Calculated properties

Hf₂S₆Ti (C2/m, No. 12), H interstitial
functional: r²SCAN+rVV10 with HSE06 band edges
remark: further charges may be stable
unpaired electrons (charge +1): 0.00
unpaired electrons (charge 0): 1

bixbyite scandium sesquioxide, complex formed by Si replacing Sc and the Sc vacancy
functional: HSE06 hybrid DFT
remark: the host may rearrange around Si_Sc–v_Sc(+1)
net spin moment (charge +1): 1 μB

diamond cubic Si (Fd-3m), Se on Si's site
functional: HSE06 hybrid DFT
remark: shallow levels aren't counted
highest stable charge: 2 e
lowest stable charge: 0 e

Ca₅Ga₆O₁₄ (Cmc2₁, No. 36), H interstitial
functional: HSE06 hybrid DFT
transition level above valence band (+1/-1): 4.25 eV
transition level below conduction band (+1/-1): 0.66 eV

Bi₃InMo₂O₁₂ (C2/c, No. 15), F replacing O, site (0.05, 0.29, 0.53), multiplicity 8, Wyckoff letter f
functional: HSE06 hybrid DFT
remark: further charges may be stable
transition level above valence band (+1/0): 3.25 eV
transition level below conduction band (+1/0): 0.70 eV

ordered W₀.₇₅Mo₀.₂₅SeS(0001) surface (P6̄m2, No. 187), outermost layer Se, subsurface W, from the bulk band edges
functional: r²SCAN+rVV10
electron affinity: 4.30 eV

AgBa₂Sb (Fm3̄m, No. 225), O replacing Sb
functional: r²SCAN+rVV10 with HSE06 band edges
zero phonon line (electron capture at charge +1): 0.26 eV
relaxation energy (electron capture at charge +1): 0.07 eV
emission peak if radiative (electron capture at charge +1): 0.18 eV
emission width at 300 K (electron capture at charge +1): 0.15 eV

Ba₂Bi₂SSc₂(103) surface (I4/mmm, No. 139), outermost layer ScS, subsurface Bi
functional: r²SCAN+rVV10
work function: 3.16 eV

Al₂As₃In (Cc, No. 9), As vacancy, 4a (0.14, 0.09, 0.39), allowed μi giving the lowest defect ΔHf
functional: r²SCAN+rVV10 with HSE06 band edges
formation energy with Fermi level at valence band top (charge +3): 1.91 eV
formation energy with Fermi level at valence band top (charge +2): 2.01 eV
formation energy with Fermi level at valence band top (charge +1): 1.73 eV
formation energy with Fermi level at valence band top (charge 0): 2.69 eV
formation energy with Fermi level at valence band top (charge -1): 3.68 eV
formation energy with Fermi level at valence band top (charge -2): 5.62 eV

Bi₂O₆ZnZr (R3, No. 146), N replacing O, crystallographic site 9b, atomic coordinates (0.1, 0.73, 0.28)
functional: r²SCAN with HSE06 band edges
unpaired electrons (charge +1): 0.00
unpaired electrons (charge 0): 1
unpaired electrons (charge -1): 0.00

GST-124 (R3m, No. 160), interstitial Ge
functional: HSE06 hybrid DFT
transition level above valence band (+2/+1): 0.40 eV
transition level below conduction band (+2/+1): 0.00 eV
transition level above valence band (+1/0): 0.40 eV
transition level below conduction band (+1/0): 0.00 eV

GeRhSc(001) surface (Pnma, No. 62), outermost layer Sc, subsurface Ge
functional: r2SCAN meta-GGA
surface energy: 1.87 J/m²

AgCl₄Pd (P1̄, No. 2)
functional: r²SCAN+rVV10
formation energy: -0.63 eV per atom

beta-Ga2O3 (C2/m), C on O's site next to S on O's site
functional: r2SCAN meta-GGA
remark: at or just beyond a band edge in HSE06
transition level above valence band (0/-2): 3.53 eV

Ba2SrWO6 (I4/m), (101) surface, ending in half a plane of Sr over O
functional: r2SCAN meta-GGA
outer atoms move out from slab middle (Sr): -0.16 Å

CaCuFSe (P4/nmm, No. 129), neutral Se vacancy, μ_Se at the Se-rich limit
functional: r2SCAN meta-GGA
unrelaxed formation energy: 3.47 eV
change of net moment: 0.0 μB